Computed values

GeHfO8SiTi (Imm2) by SevenNet-0 (machine-learned potential) -> GH 113.4 GPa, Hill-averaged Young's modulus 290.5 GPa, Poisson's ratio (Hill) 0.281, longitudinal sound velocity vl (polycrystalline) 7.787 km s⁻¹, isotropic aggregate VS 4.299 km s⁻¹, Debye temperature ΘD from the average sound velocity 656.3 K
O8Ti3V (Cm) by MACE-MPA-0+D3(BJ) (machine-learned potential) -> GH 54.47 GPa, Hill-averaged Young's modulus 147.0 GPa, Poisson's ratio (Hill) 0.350, longitudinal sound velocity vl (polycrystalline) 7.967 km s⁻¹, isotropic aggregate VS 3.832 km s⁻¹, Debye temperature ΘD from the average sound velocity 559.7 K
zinc blende ZnS (F-43m) by Stillinger-Weber (force field) -> GH 21.83 GPa, Hill-averaged Young's modulus 59.96 GPa, elastic tensor component C11 104.5 GPa, elastic tensor component C12 66.13 GPa, elastic tensor component C44 23.80 GPa [observed: shear modulus 32.3 GPa (sphalerite), Young's modulus 75 GPa (zincblende), C11 107.9 GPa (cubic, single crystal, 298 K), C12 62.7 GPa (zinc blende), C44 43.6 GPa (sphalerite, single crystal, 298 K)]
KMgSb (P4/nmm) by DFT-LDA -> GH 16.91 GPa, Hill-averaged Young's modulus 42.33 GPa, elastic tensor component C11 63.59 GPa, elastic tensor component C12 10.58 GPa, elastic tensor component C13 16.55 GPa
As4BGa2In (P3m1) by GFN1-xTB (tight binding) -> GH 26.45 GPa, Hill-averaged Young's modulus 70.80 GPa, elastic tensor component C11 101.5 GPa, elastic tensor component C12 58.18 GPa, elastic tensor component C13 45.12 GPa, elastic tensor component C33 165.3 GPa
NbPbS2 (P63/mmc) by r2SCAN meta-GGA -> GH 28.50 GPa, Hill-averaged Young's modulus 76.11 GPa, elastic tensor component C11 157.9 GPa, elastic tensor component C12 51.06 GPa, elastic tensor component C13 22.06 GPa, elastic tensor component C33 187.9 GPa
GaCu2InO4 (P-3m1) by DFT (PBE) -> GH 41.66 GPa, Hill-averaged Young's modulus 112.9 GPa, elastic tensor component C11 170.3 GPa, elastic tensor component C12 78.58 GPa, elastic tensor component C13 95.58 GPa
Al2C3Zr5 (R-3m) by SevenNet-l3i5 (machine-learned potential) -> GH 73.25 GPa, Hill-averaged Young's modulus 184.9 GPa, elastic tensor component C11 237.3 GPa, elastic tensor component C12 86.11 GPa, elastic tensor component C13 81.04 GPa, elastic tensor component C33 198.3 GPa